rev-vdW-DF2 gives AgS<sub>2</sub>Y [P2/m, monoclinic] (remark: doubtful: it includes the strain energy of another functional's geometry) a formation energy per atom of -1.45 eV atom⁻¹.